{"formula": "Ag2VGaO4", "sg": "No. 12", "xc": "HSE06", "net magnetic moment μ [μ_B/atom]": 0.00}
{"formula": "Fe4PdAl5", "sg": "No. 123", "xc": "WC", "net magnetic moment μ [μ_B/atom]": 0.20}
{"formula": "Au7Co", "sg": "No. 225", "case": "same cell size and shape as Ir7Co", "xc": "BLYP", "net magnetic moment μ [μ_B/atom]": 0.14}
{"formula": "MnSn2O2Cl2", "sg": "No. 12", "case": "++− spin pattern", "xc": "B3LYP", "net magnetic moment μ [μ_B/atom]": 0.24}
{"formula": "L12 Ni3Fe", "case": "(111) in-plane biaxial strain of +4.5%", "experiment": "unstrained Ni3Fe (Cu3Au type, Pm-3m): saturation moment per atom = 1.2 μB (ordered, approximate)", "xc": "r²SCAN", "net magnetic moment μ [μ_B/atom]": 1.34}
{"formula": "FeAu", "sg": "No. 166", "xc": "GAM", "net magnetic moment μ [μ_B/atom]": 1.53}
{"formula": "Fe5Ge2", "sg": "No. 72", "case": "(001) in-plane biaxial strain of +2%", "xc": "PBEsol", "net magnetic moment μ [μ_B/atom]": 1.37}
{"formula": "Cs3TiF6", "sg": "No. 139", "xc": "vdW-DF-cx", "net magnetic moment μ [μ_B/atom]": 0.10}
{"formula": "Sr3LaRuZnO8", "sg": "No. 38", "xc": "HSE06", "net magnetic moment μ [μ_B/atom]": 0.21}
{"formula": "PbCuF4", "sg": "No. 12", "xc": "HSE06", "net magnetic moment μ [μ_B/atom]": 0.17}
{"formula": "Fe2Pt3Pd7", "sg": "C2/m", "case": "+3.6% shear strain between [010] and [100]", "xc": "r²SCAN", "net magnetic moment μ [μ_B/atom]": 0.82}
{"formula": "Fe2Co4AlIn", "sg": "No. 129", "xc": "MS-PBEl", "net magnetic moment μ [μ_B/atom]": 1.26}
{"formula": "ZrCo5", "sg": "No. 65", "xc": "WC", "net magnetic moment μ [μ_B/atom]": 0.91}
{"formula": "TiVCo4", "sg": "No. 216", "xc": "r²SCAN", "net magnetic moment μ [μ_B/atom]": 1.19}
{"formula": "Mo4CrMn3", "sg": "No. 123", "xc": "PBEsol", "net magnetic moment μ [μ_B/atom]": 0.00}
{"formula": "TiFe2B4", "sg": "Immm", "xc": "r²SCAN", "net magnetic moment μ [μ_B/atom]": 0.51}